DFT results

crystal	space group	functional	result
Bi<sub>3</sub>AuBa<sub>2</sub>	Pmm2, no. 25	r²SCAN+rVV10	minimum Au–Bi interatomic distance 2.79 angstrom; minimum Bi–Bi interatomic distance 3.13 angstrom; minimum Ba–Bi interatomic distance 3.66 angstrom
Sn<sub>3</sub>Pd<sub>4</sub>MgBa<sub>2</sub>	P-4m2, no. 115	r2SCAN	CIELAB lightness L* 80; redness (a*) -5; b* 20; colour coordinate C* (CIELAB) 20